PBEsol on r²SCAN geometries gives Bi substituting for Mo in Mo$_{2}$C [Pbcn] (chemical potentials bounded by the elemental phases or spontaneous vacancy formation, competing compounds not considered) (remark: not checked against measurements) a solution energy (Mo-rich, Bi from bulk Bi) of 5.27 eV and a solution energy (C-rich, Bi from bulk Bi) of 4.96 eV.

DFT (r2SCAN) predicts that an O atom (bonded to 3 In and 1 Zn; 3.34 Å from the defect) at interstitial H (charge -1; as a hydroxyl; nearest metals Zn at 2.4 Å, Ga at 2.4 Å, Ga at 2.5 Å, Ga at 2.7 Å and In at 2.9 Å) in amorphous In-Ga-Zn-O (In:Ga:Zn = 3:2:1) (remark: not checked against measurements; a learned potential made the glass; metals trap two of the electrons, and in HSE06 such forms are almost never as stable as charge +1; includes a lasting rearrangement of the glass; without the cell's charged background, about 0.2 eV higher per unit of positive charge; with the core hole its sign may differ) has an initial-state O 1s binding-energy shift (relative to its element's mean in the defect-free film) of 0.39 eV and an initial-state O 1s binding-energy shift (relative to the same atom without the defect) of 0.06 eV.

r²SCAN+rVV10 gives the noncentrosymmetric orthorhombic Pca2₁ polymorph of ZrO$_{2}$ ((101)-oriented film under 0% epitaxial (biaxial) strain, coherent switching in which polar and spacer layers interchange) (remark: this method missed its lab check; another path to the same state is lower; real films switch at far lower fields) an intrinsic coercive field from the path's steepest slope (forward) of 13.1 MV/cm and an intrinsic coercive field from the path's steepest slope (backward) of 13.0 MV/cm.

CCSD(T)//ωB97X-D3(BJ) predicts that the formation of the Si(NCO)$_{3}$⁺/NCO⁻ ion pair in electron collisions with free Si(NCO)$_{4}$ molecules (remark: not checked against measurements) has a thermochemical threshold energy at 0 K of 9.04 eV.

r²SCAN+rVV10 gives an O atom (in C3CoO3; bonded to C) of reacted Co(CO)3(NO) (split into C3CoO3 (on Si and Ti), N (on Si and Ti) and O (on Si and Ti)) on bare TiSi$_{2}$ (001) substrate (C54 phase) (at a coverage of 0.64/nm²) (remark: the thin slab distorts; the surface is metastable, as it has a lower form; other products may be lower) a bond length O-C of 1.15 Å and a height above the adsorbate-free surface's top heavy atom of 3.2 Å.

rev-vdW-DF2 gives the band of the C-C stretch of CH bonded to two C and Hf (mixed with the bend of CH bonded to two C and Hf; C-C stretch of CH3 bonded to C; the highest in wavenumber of 3 such; 2 modes per cell) at the reacting site after the step O-H* + Hf(MeCp)2Me(OMe) → O-Hf(MeCp)2Me* + MeOH on OH-terminated α-cristobalite SiO$_{2}$(101) with 4.9 single Si-OH groups per nm² (1.6 nm² supercell) (remark: the product may have lower forms) a mean length of the stretching bonds of 1.423 Å.

DFT (r2SCAN) gives interstitial Zn in Ta4N3 [I4/mmm] (vacancy-ordered rock-salt structure) (remark: not checked against measurements; the ideal crystal is unstable in this method) a solution energy (against bulk Zn) of 4.42 eV.

r²SCAN + T-matrix and Boltzmann transport gives Mo substituting for Al in AlSb (defect conc. 1E20/cm3, q = +1, 2 unpaired e⁻, excl. free-carrier scattering) (remark: this method missed its lab check on dopants that give free carriers; the defect's scattering is probably a little low; leaves out scattering by the defect's spin or reorientation) a lattice thermal conductivity at 300 K (free paths limited by boundaries to 20 nm) of 4.62 W/(m K), a lattice thermal conductivity at 300 K (free paths limited by boundaries to 100 nm) of 9.88 W/(m K) and a lattice thermal conductivity at 300 K (free paths limited by boundaries to 1000 nm) of 18.5 W/(m K).

DD-PBE0 on HSE06 geometries gives Fe on Ge's site in diamond-cubic Ge [Fd-3m] (at the measured lattice, charge -2, spin 2, about D2d symmetry, nucleus: Ge with 1 Fe at 2.40 Å and 3 Ge at 2.44 to 2.45 Å, 2.4 Å from the atom with the most spin, mean of 4 alike) a net spin on the atom (in its Voronoi cell) of 0.030 electrons.

PBEsol at r²SCAN's lattice gives La on Hf's site next to interstitial H in monoclinic HfO2 [P21/c] (charge 0, C1 symmetry, local vibrational mode: the 2nd highest of 2, a bend or wag of H across its bond to O) a harmonic wavenumber of 921 cm-1.

HSE06 on r²SCAN geometries gives a Ga atom (neighbours O at 1.79, 1.85 and 1.87 Å; H at 1.64 Å; nearest metal Zn at 3.01 Å; 1.64 Å from the defect) at an O vacancy holding one H (charge 0; as H on metal; the missing O was bonded to 2 Ga and 1 Zn; nearest metals Ga at 1.7 Å, Ga at 1.9 Å, Zn at 2.3 Å, Zn at 3.0 Å and Zn at 3.3 Å) in amorphous Ga-Zn-O with Ga:Zn = 1:1 (remark: a learned potential made the glass; it may ionize in a larger cell; this form is never the stable one in HSE06) a net s spin on the atom (in its PAW sphere) of 0.035 electrons, a net p spin on the atom (in its PAW sphere) of 0.049 electrons and a net d spin on the atom (in its PAW sphere) of 0.006 electrons.

r²SCAN on r²SCAN+rVV10 geometries predicts that a surface O atom (bonded to 2 Sn, and to Ga of the adsorbate; 0.7 Å below the adsorbate-free surface's top heavy atom) beside the adsorbed product of the step O-H* + GaMe3 → O-GaMe2* + CH4 on hydroxylated rutile SnO2(110), with 4.7 terminal OH and 4.7 bridging OH per nm² (coverage 0.78 per nm²) (remark: the product may have lower forms) has a Bader charge of O (ground state) of -1.28 e and a Bader charge of O (with the core hole, counting its charge) of -0.79 e.

RPBE on r²SCAN geometries predicts that dissolved Ge in NiSi2 [Fm-3m] (rich limits set by the pure elements or spontaneous vacancies, ignoring other compounds) (remark: not checked against measurements) has an equilibrium activation energy of diffusion as an interstitial, from its most stable site (Ni-rich) of 4.92 eV and an equilibrium activation energy of diffusion as an interstitial, from its most stable site (Si-rich) of 4.45 eV.

r²SCAN molecular dynamics predicts that the recoil ejection of SiF from the surface of dimerized Si(100) (2×1) carrying 3.4 F atoms/nm² on former OH sites of an adlayer of one OH and one H per dimer, with all OH lined up on one side of the row (surface-normal impulse toward the vacuum on all of SiF, linked to the slab by 3 Si–Si bonds, its Si located 1.51 Å below the uppermost atom, 1.18 nm² cell at 0 K) (remark: this method missed its lab check on differences between elements' cohesive energies; a weaker kick sends it skimming sideways, and might free it in the end; the threshold for a recoil of one of its atoms alone could be quite different) has a threshold recoil energy of 8.44 eV and a ratio of the threshold recoil energy to the frozen-atom removal energy of 1.32.

DFT (r2SCAN) gives Bi solute in Mo$_{3}$Al [Pm-3n] (chemical potentials bounded by the elemental phases or spontaneous vacancy formation, competing compounds not considered) (remark: this method missed its lab check; this route is in doubt) an equilibrium activation energy of diffusion by Mo vacancies, from its most stable site (Mo-rich) of 7.64 eV and an equilibrium activation energy of diffusion by Mo vacancies, from its most stable site (Al-rich) of 5.93 eV.

rev-vdW-DF2 on r²SCAN+rVV10 geometries gives the reaction Si-H + HBr → Si-Br + H2 of one molecule with one Si-H bond in hydrogenated amorphous silicon, with 10% H (modelled as H12Si108) (at one 1.49 Å bond picked for a low transition state, with the attacked Si bonded to H at 1.49, Si at 2.37, Si at 2.42 and Si at 2.48 Å, and the leaving H to 1 Si) (remark: not checked against measurements; a learned potential made the glass; some cells of the glass have a lower form) an energy of the molecule beside the bond before it reacts (relative to the free gas and the empty glass) of -0.16 eV.